Calculated properties

According to r2SCAN+rVV10, Cu lattice-matched in-plane to an Nb(110) substrate (1 ML film) has a WF of 3.84 eV, a min. distance, first deposited layer to substrate niobium atoms of 2.59 Å, a Bader atomic charge averaged over the first layer of -0.34 e, a magnitude of the Hirshfeld spin population N↑ − N↓ per atom in the top layer of 0.00 Bohr magnetons and a top-layer d-band center, εd − EF of -2.75 eV.
According to r2SCAN + SOC, MoPt2Si3 (space group Pmc21) (r2SCAN structure, axes a < c < b) has an a-axis ρ₀λ figure of merit in the constant-mean-free-path approximation of 20.8 ×10⁻¹⁶ Ω m², a ρ₀λ product along b (constant mean free path approximation) of 53.1 ×10⁻¹⁶ Ω m², a ρλ along the c axis at constant λ of 19.6 ×10⁻¹⁶ Ω m² and a ρλ product (constant mean free path, from the direction-averaged conductivity) of 25.4 ×10⁻¹⁶ Ω m².
According to r2SCAN+rVV10, Cd single atom on defective free-standing 1H-WS2 monolayer with one missing W atom (remark: this method missed its lab check) has an E_ads at the most favorable site, referenced to the isolated atom, positive for binding of 2.49 eV, an energy at the most stable site relative to bulk Cd of -1.16 eV and a relative energy of the deepest site (zero: adatom on pristine sheet) of -2.27 eV.
According to HSE, Au on Se's site in free-standing monolayer 1T-PtSe2 (remark: such values missed their lab check) has an ε(+/0) − Ev of 1.01 eV, an Ec − ε(+/0) of 0.97 eV, a vacuum-referenced (+1/0) charge transition level of -5.12 eV, an ε(0/-) − Ev of 1.72 eV, an Ec − ε(0/-) of 0.26 eV and a vacuum-referenced (0/-1) charge transition level of -4.41 eV.
At the HSE06 on r2SCAN geometries level, the ISF lying in the (111) plane of GaP (space group F-43m) (εxx = εyy = −2% with x and y in the plane, one per 44 Å in a periodic cell) (remark: not checked against measurements; a shift away from the gap comes only from the repetition) shows a theoretical band-gap shrinkage of 0.000 eV, a valence band edge shift with respect to the perfect crystal of 0.024 eV and a conduction band offset relative to the perfect crystal (positive upward) of 0.024 eV.
According to r2SCAN ΔSCF, interstitial H next to interstitial O in HfZrO4 (space group Pc) (polar orthorhombic phase, Hf and Zr in alternate (001) planes, charge +1, on the O site with 2 Zr at 2.04 to 2.16 Å and 1 Hf at 2.13 Å, atom: O with 1 H at 0.97 Å, 2 Hf at 2.16 to 2.23 Å, 1 Zr at 2.39 Å and 1 O at 2.43 Å, 1.0 Å from the defect) (remark: such values missed their lab check) has an O 1s XPS chemical shift vs. the equivalent site in the defect-free crystal of 2.54 eV, an O 1s core-level binding energy shift relative to the average over O sites in the perfect crystal of 2.32 eV, an O 1s initial-state CLS vs. the equivalent site in defect-free bulk of 1.83 eV and a screening contribution to the O 1s binding-energy shift with respect to the corresponding site in the pristine crystal of 0.71 eV.
At the ωB97M-V/SMD//B3LYP-D4 level, the transition state in the aqueous cleavage of the Si-N bond of Si(NH2)3-NH2 (a cluster model of silicon nitride) by HCl (3 further explicit waters, etchant at 1 mol/L, its parts already together, direct path with no adduct; at this point: Si-Cl forms and Si-N breaks) shows a Wiberg bond order (WBO) of the silicon–nitrogen bond to the leaving group of 0.10, a partial charge on the central Si from IAO population analysis of 1.63 e, an intrinsic atomic orbital (IAO) charge of the departing nitrogen of -0.84 e and a Si-Cl WBO (bond being formed) of 0.72.
At the DD-PBE0 level, F on O's site in amorphous InGaZnO4 (cooled at 3 K/ps) (at an O site originally bonded to Ga at 1.89 Å, Ga at 1.89 Å, Ga at 1.92 Å) (remark: a learned potential made the glass; not checked against measurements; one site in one model; includes a lasting rearrangement of the glass) shows an Ec − ε(+/-) of -0.26 eV.
According to HSE, Cl_i in Ge-I (ground-state configuration along the migration path) (remark: a rival form or path lies close; the same calculation in r2SCAN missed its lab check) has a trace of the relaxation volume tensor for q = +1, EF at the VBM of 27.4 Å^3 and a trace of the relaxation volume tensor for q = +1, EF at the CBM of 35.5 Å^3.
According to LAK on r2SCAN geometries, an O atom (bonded to 2 In and 2 Zn; 2.97 Å from the defect) at interstitial H (charge -1; as H on metal; nearest metals Zn at 1.6 Å, In at 1.9 Å, In at 2.9 Å, Zn at 3.1 Å and In at 3.5 Å) in non-crystalline In-Zn oxide of metal composition In:Zn = 5:1 (remark: such values missed their lab check; a learned potential made the glass; usually not the lowest form at this charge; the sign means little, as η is near 1) has a ¹⁷O C_Q of 1.76 MHz.
At the r²SCAN level, a metal with a share of the trapped electrons at an O vacancy holding one H (charge -1; with two electrons trapped on metals) in amorphous phase of In-Ga-Zn-O with 3:1:2 cation stoichiometry (remark: such values missed their lab check, which had only other elements; a learned potential made the glass; most sites may ionize in a larger cell; some sites include a lasting rearrangement of the glass; most sites are probably less stable than at charge +1) shows a ¹¹⁵In NMR quadrupolar coupling magnitude abs(C_Q), averaged over 16 In sites of 258 MHz, a ¹¹⁵In nuclear quadrupole coupling constant C_Q (absolute value, minimum over 16 indium sites) of 78 MHz, a largest ¹¹⁵In NMR quadrupolar coupling magnitude C_Q among 16 sites where the atom in question is indium of 406 MHz, a 1σ width of the distribution of indium-115 quadrupolar coupling (C_Q) magnitudes over 16 In sites of 95 MHz, a mean magnitude of the ¹¹⁵In quadrupolar coupling constant C_Q over the 6 sites coordinated by 3 O of 315 MHz and a mean magnitude of the ¹¹⁵In quadrupolar coupling constant C_Q over the 4 sites coordinated by 4 O of 260 MHz.
According to r2SCAN+rVV10, Ti-site co-doped Ruddlesden-Popper Sr3Ti2O7 (1 Al + 1 Nb per 2-formula-unit cell) (lowest arrangement found, stress-free, space group Amm2, the ideal Ruddlesden-Popper cell's axes a ≤ b) (remark: this method missed its lab check) has a polar soft-mode frequency ωSM along a of 153 cm^-1, a soft-mode frequency ωs in the b direction of 153 cm^-1, a soft-mode frequency ωs in the c direction of 197 cm^-1, a ratio of the soft-mode dielectric strength to the ionic permittivity along a of 0.29, a soft-mode fraction of the ionic dielectric constant along b of 0.29 and a soft-mode fraction of the ionic dielectric constant along c of 0.30.